Simulation summary

gallium(III) selenide in I41md by GGA-PBEsol => heat of formation -0.55 eV atom⁻¹; vs experiment: Ga2Se3 (phase not stated): formation enthalpy = -406 kJ/mol, or -0.841 eV/atom (298 K, emf cell)
CdHOBr in P63mc by r2SCAN meta-GGA => low-frequency dielectric constant 8.6